Simulation summary

We ran r2SCAN meta-GGA on cubic TaNb$_{6}$Bi (Pm-3) and found that its average Bader charge of Ta is -0.24 e, its average Bader charge of Nb is 0.22 e and its average Bader charge of Bi is -1.05 e.

When MnAu7 (I4/mmm) is calculated with r2SCAN meta-GGA, the average Bader charge of Mn is 1.11 e and the average Bader charge of Au is -0.16 e.

We ran r2SCAN meta-GGA on MgZnSi2O6 (C2/c) and found that its average Bader charge of Mg is 1.77 e, its average Bader charge of Zn is 1.36 e, its average Bader charge of Si is 3.33 e and its average Bader charge of O is -1.63 e.

We ran r2SCAN meta-GGA on cubic barium orthotellurate (Fm-3m) and found that its average Bader charge of Ba is 1.60 e, its average Bader charge of Te is 3.41 e and its average Bader charge of O is -1.37 e.